[r2SCAN] wurtzite Al0.67Sc0.33N doped with 8.33% Ga on the cation sites, ε = 0% (biaxial), (0001) film, Al28Sc16Ga4N48 SQS supercell, collective wurtzite-to-wurtzite inversion via the layered-hexagonal geometry: spontaneous polarization (half the charge switched along c) = 112.2 μC/cm²
[LAK on r²SCAN geometries] amorphous mixed oxide of indium, gallium and zinc in the atomic proportions 3:1:1, O atom (bonded to 2 In and 1 Zn; 2.73 Å from the defect) at an O vacancy holding two H (charge 0; as two H on metals; the missing O was bonded to 2 In and 2 Zn; nearest metals Zn at 1.9 Å, In at 2.2 Å, Zn at 2.5 Å, In at 2.5 Å and Zn at 3.0 Å) (remark: such values missed their lab check; a learned potential made the glass; the sign means little, as η is near 1): quadrupole coupling C_Q of ¹⁷O = -2.77 MHz